Computed values

Calculations on a W atom (in Cl5W; bonded to 5 Cl, and to O of the surface) of reacted WCl6 (split into Cl5W (on Hf and O) and Cl (on Hf)) on bare monoclinic HfO2(-111) (coverage 0.76 per nm²) with PBEsol ΔSCF on r2SCAN+rVV10 geometries (remark: its lab check passed, but had no case like this; its calibration, in a metal, may not carry over; other products may be lower; less sure, as electrons probably drifted into a level that the hole pulls down; less sure for a transition metal in a compound) yield a core-level W 4f7/2 binding energy (from the vacuum level of the adsorbate-free surface, calibrated to one measured line) of 40.58 eV.